Within r2SCAN, Ta$_2$Nb$_3$N$_5$ (Immm) is found to have an a-axis lattice constant of 3.080 Å, a b lattice parameter of 4.361 Å, a cell parameter along the c axis of 16.00 Å, a mass density of 10.98 g cm⁻³ and an avg. NN distance r$_{NN}$ of 2.173 Å.
InGaP$_2$ (P3m1) (biaxially strained by -2.25% in the (10$\bar{1}$0) plane) was studied in PBE, where its cell parameter along the c axis equals 19.47 Å, its mass density equals 4.466 g cm⁻³, its avg. NN distance r$_{NN}$ equals 2.412 Å, its min. In–1NN distance equals 2.501 Å, its longest In bond length in the first coordination shell equals 2.536 Å and its out-of-plane strain ε$_⊥$ for the (10$\bar{1}$0) orientation equals 1.536 %.
Within r2SCAN, chromium(II) oxide (P4$_2$/mmc) (biaxially strained by +0.8% in the (001) plane) is found to have a largest single-site spin moment (m$_{max}$) of 3.405 μ_B, an elastic strain energy of 0.670 meV atom⁻¹ and an avg. in-plane stress (+ = tension) of 1.420 GPa.
Within PBE, YScPb (I4/mmm) (-2.25% biaxial strain in the (001) plane) is found to have a density of states N(E) averaged over approximately E$_F$ ± 0.2 eV of 1.380 states/eV per atom, an elastic strain energy of 11.51 meV atom⁻¹ and an avg. in-plane stress (+ = tension) of -3.019 GPa.
Within LDA (VWN), Co$_3$Pt$_2$Ni$_3$ (P$\bar{4}$m2) (biaxially strained by +1.6% in the (001) plane) is found to have a density of states N(E) averaged over approximately E$_F$ ± 0.2 eV of 1.267 states/eV per atom, a DOS spin polarization near E$_F$ of -58.33 % and a largest single-site spin moment (m$_{max}$) of 1.716 μ_B.
GeTi3O8 (P312) was studied in PET-OMAD-S+D3(BJ) (machine-learned potential), where its volume equals 21 Å3/atom.
Within r2SCAN, CdZnSe2 (P3m1) is found to have a lowest ω$_{opt}$(Γ) (< 0 if imaginary) of 42.43 cm-1.
Ge$_2$CO$_2$ (I$\bar{4}$m2) (biaxially strained by -0.5% in the (001) plane) was studied in PBE+D3(BJ), where its out-of-plane strain ε$_⊥$ for the (001) orientation equals 0.750 %.